- one Ru atom adsorbed on the Pt(111) slab with an applied equibiaxial tensile strain of 1.5%: transition-state theory on PBEsol (remark: not checked against measurements) per-path rate constant for hopping in the lowest-barrier direction at 25 °C 1.9e+06 s⁻¹, per-path rate constant for hopping in the lowest-barrier direction at 100 °C 3.6e+07 s⁻¹, per-path rate constant for hopping in the lowest-barrier direction at 250 °C 1e+09 s⁻¹, per-path rate constant for hopping in the lowest-barrier direction at 400 °C 6.4e+09 s⁻¹
- a single Co adatom on Cu(100) with a quarter monolayer of O: transition-state theory on r2SCAN+rVV10 (remark: not checked against measurements; the added element's arrangement is assumed; the prefactor is assumed, and may be tenfold off) per-path rate constant for hopping in the lowest-barrier direction at 25 °C 9.9e-07 s⁻¹, per-path rate constant for hopping in the lowest-barrier direction at 100 °C 0.0074 s⁻¹, per-path rate constant for hopping in the lowest-barrier direction at 250 °C 210 s⁻¹, per-path rate constant for hopping in the lowest-barrier direction at 400 °C 66000 s⁻¹